Computed values

initially clean InP(110) after adsorption of 12.2 Br atoms per nm², surface unit cell of 1.47 nm² / RPBE//r2SCAN+rVV10 (remark: a rebuilt layer, which a real surface needn't reach; r2SCAN+rVV10 missed its lab check on level shifts) / vacuum-level shift ΔE_vac from the unmodified surface, with the slab-interior potential as reference: 1.00 eV
Te-doped BP (F-43m, 6.7×10²⁰ cm⁻³, 1.56% of P sites substituted), non-SOC calculation, ordered array of neutral impurities, host at its undoped r2SCAN lattice constants / TASK on r2SCAN geometries (remark: the same calculation in HSE06 missed its lab check) / EF − EV: 1.640 eV / electron optical mass: 0.353 m_e / unscreened Drude plasma energy: 1.62 eV
a-SiO2 at a surface coverage of 4.1 OH/nm², reaction (O)2Sn(NMe2)2* + H2O → (O)2Sn(NMe2)(OH)* + HNMe2 (co-reactant's ligand exchange; following O-H* + Sn(NMe2)4 → O-Sn(NMe2)3* + HNMe2 and then O-H* + O-Sn(NMe2)3* → (O)2Sn(NMe2)2* + HNMe2; the grafted Sn is bonded to two O of the surface), 1.45 nm² surface cell / HSE06-D3(BJ)//r2SCAN+rVV10 with a CCSD(T) cluster correction (remark: r2SCAN+rVV10 missed its lab check on barriers; one patch of a glass that a learned potential made) / activation energy from the adsorbed state: 0.58 eV / energy of the activated complex with the isolated reactants taken as zero: -0.10 eV / ΔE‡_rev (adsorbed products → TS): 1.39 eV / overall barrier for reaction and desorption, taken as the largest uphill energy difference from any earlier to any later state: 1.53 eV
Al(CH3)3* dissociation into Al(CH3)2* and CH3* on Br-precovered Mo(321) (6.3 Br/nm²), 1.11 nm² surface supercell / r2SCAN+rVV10//rev-vdW-DF2 (remark: the same calculation in rev-vdW-DF2 missed its lab check on clean surfaces' barriers; the clean surface's value is doubtful) / ΔΔE_TS (covered − clean, each vs. gas phase): 2.07 eV